First-principles data

At the r2SCAN+rVV10 level, a lone W adatom on the Si-alloyed Ta(110) surface, with Si in 25% of top-layer sites (remark: this method missed its lab check on metal adatoms; the added element's arrangement is assumed; one such structure, met by chance) shows an adsorption energy relative to the gas-phase atom after incorporation into or restructuring of the surface of -7.360 eV.

According to r2SCAN+rVV10, wurtzite Al0.75Sc0.25N with Ga on 8.33% of the cation sites ((0001) film at -3% biaxial strain, one quasi-random Al32Sc12Ga4N48 cell, uniform polarization reversal through the layered hexagonal structure) (remark: not checked against measurements) has an energy barrier for polarization reversal of 553.7 meV per formula unit and a reaction energy of polarization switching, E$_{final}$ − E$_{initial}$, without dopant rearrangement of 5.7 meV per formula unit.

At the transition-state theory on ωB97M-V//PBE0-D3(BJ) level, the gas-phase reaction YCp3 + H2O → YCp2(OH) + CpH (remark: not checked against measurements; the saddle lies below the separated products; the barrier from the reactants' complex may be much higher) shows a log10 of the effective first-order rate constant in s⁻¹ for 100 Pa of coreactant at 200 °C of 1.2, a log10 of the effective first-order rate constant in s⁻¹ for 100 Pa of coreactant at 300 °C of 1.5 and a log10 of the effective first-order rate constant in s⁻¹ for 100 Pa of coreactant at 400 °C of 1.8.

According to transition-state theory on PBE0-D3(BJ), the gas-phase reaction Zr(OEt)4 + NH3 → Zr(NH2)(OEt)3 + EtOH (remark: not checked against measurements; the saddle lies below the separated products; the barrier from the reactants' complex may be much higher) has a log10 of the effective first-order rate constant in s⁻¹ for 100 Pa of coreactant at 200 °C of -1.7, a log10 of the effective first-order rate constant in s⁻¹ for 100 Pa of coreactant at 300 °C of -1.0 and a log10 of the effective first-order rate constant in s⁻¹ for 100 Pa of coreactant at 400 °C of -0.5.

At the RPBE on rescaled r2SCAN geometries level, an interstitial H atom (H$_{i}$) in Ru (P6$_3$/mmc, No. 194) (1 bar H$_2$ atmosphere, in the absence of compound formation) shows a base-10 logarithm of the solid solubility of hydrogen at 100 °C in atoms per matrix atom of -8.8, a base-10 logarithm of the solid solubility of hydrogen at 400 °C in atoms per matrix atom of -6.4 and a base-10 logarithm of the solid solubility of hydrogen at 800 °C in atoms per matrix atom of -5.3.

At the r2SCAN-D4//ωB97X-D3(BJ) level, the product-side complex in the gas-phase protolytic ligand exchange Rh(CH$_2$CHCH$_2$)(CO)$_2$ + CH$_3$OH → Rh(CH$_3$O)(CO)$_2$ + CH$_3$CHCH$_2$ (singlet state) (remark: not checked against measurements) shows a ΔH_298 with respect to the isolated reactants of -12.6 kJ mol⁻¹.

According to r2SCAN ΔSCF, a Ga atom (neighbours O at 1.79, 1.84, 1.87 and 1.92 Å; nearest metal Ga at 3.16 Å; 2.33 Å from the defect) at interstitial H (charge +1; as a hydroxyl; nearest metals Ga at 2.3 Å, In at 2.7 Å, In at 2.8 Å, Ga at 2.8 Å and In at 3.0 Å) in a-InGaZnO$_4$ (remark: not checked against measurements; a learned potential made the glass; without the cell's charged background, about 0.2 eV higher per unit of positive charge) has a ΔE$_B$(Ga 2p) with respect to the pristine-film Ga average of 0.33 eV.

At the ωB97X-D3(BJ) level, gaseous ReOCl⁻ (doublet, anion of: chlorooxorhenium) shows a zero point energy (ZPE) of 0.086 eV.

According to PBEsol ΔSCF on r2SCAN+rVV10 geometries, a Hf atom (in C4H15HfN2O3Si; bonded to 3 O and N, and to 2 O of the surface) of the adsorbed product of the step Hf-O-H* + SiH(NMe2)3 → Hf-O-SiH(NMe2)2* + HNMe2 (earlier: HfCl4 binds at O-H and loses Cl as HCl, then H2O replaces the grafted group's Cl with OH, releasing HCl (three times)) on SiO$_2$(101) (α-cristobalite, single SiOH: 4.9 nm⁻²) (adsorbed at a surface density of 0.61 × 10¹⁴ per cm²) (remark: not checked against measurements; the product may have lower forms; less sure for a transition metal in a compound) has a Hf 4f7/2 chemical shift referenced to the hafnium atom bonded to 4 Cl in the free HfCl$_4$ molecule of -1.70 eV.

According to r2SCAN + Landauer transport, silicon on the Al sublattice at the Σ3 (112)[1-10] symmetric tilt grain boundary in RuAl with the CsCl structure (GB solute coverage = 2.29 atoms nm⁻²) (remark: this method missed its lab check on pure metals' clean boundaries; the solute hardly binds there; the solute's site lies off the boundary plane; may not be converged) has an excess specific resistance relative to the clean boundary of 0.017 fΩ m², a resistance-area product of 0.673 fΩ m², a 1 − T̄ (T̄ = mean electron transmission probability) of 47.9 % and a Landauer conductance per unit cross-sectional area of 0.7123 ×10¹⁵ S/m².

At the PBE0-D3(BJ)//ωB97X-D3(BJ) level, dissociative electron capture by gaseous PH$_2$(SH) to give PH(SH) + H⁻ (remark: not checked against measurements) shows a thermodynamic energy threshold E$_{thr}$ at 0 K of 2.46 eV.

At the PBEsol on r2SCAN+rVV10 geometries level, a free-standing (101) film of 8 cation layers cut from polar orthorhombic (Pca21) HfO2 (polar axis c, with 2 × (F⁻ added on the positive face and O replaced by F on the negative face) per 36 Å² cell) (remark: not checked against measurements; includes the effect of the field from its faces' net charge; it may have no barrier to the lower form; only metastable) shows a surface excess energy per unit area, averaged over the top and bottom surfaces and referenced to the crystal and free HF and H$_2$O at 0 K of 0.827 J m⁻², a total energy referenced to the monoclinic (P21/c) bulk crystal and isolated HF and H$_2$O at T = 0 K of 294.7 meV per cation and a reaction energy per pair of surface charges added to the bare film, consuming HF and releasing H$_2$O (negative = favorable) of -2.597 eV.

According to PBE0-D3(BJ)//ωB97X-D3(BJ), dissociative electron attachment to gas-phase SeO$_2$(OH) producing SeO$_2$⁻ and OH (remark: not checked against measurements) has a thermodynamic energy threshold E$_{thr}$ at 0 K of -0.81 eV.

At the transition-state theory on r2SCAN+rVV10 level, the reaction N-HfCl(NH2)2* + NH3 → N-Hf(NH2)3* + HCl (co-reactant's ligand exchange; following N-H* + HfCl4 → N-HfCl3* + HCl and then N-HfCl3* + NH3 → N-HfCl2(NH2)* + HCl and then N-HfCl2(NH2)* + NH3 → N-HfCl(NH2)2* + HCl; the grafted Hf is bonded to one N and three NH2 of the surface) on β-Si$_3$N$_4$ (0001) surface with NH$_2$ and NH densities of 6.0 and 6.0 nm⁻², respectively (1.50 nm² surface cell) (remark: this method missed its lab check on barriers; the products lie above the transition state) shows a log10 of the rate constant in s⁻¹ from the adsorbed state at 300 °C of 4.3 and a log10 of the rate constant in s⁻¹ from the adsorbed state at 400 °C of 5.4.

According to ωB97M-V without VV10//ωB97X-D3(BJ), gaseous AgMe (name: methylsilver) has a μ$_{tot}$ of 2.61 D.

According to PBEsol, wurtzite AlN doped with 41.7% Sc on the cation sites (single-domain (0001) epitaxial film, 0% biaxial strain, alloy modeled by one Al$_{28}$Sc$_{20}$N$_{48}$ SQS) (remark: not checked against measurements; functionals disagree widely) has an e33 piezoelectric coefficient of 3.17 C m⁻².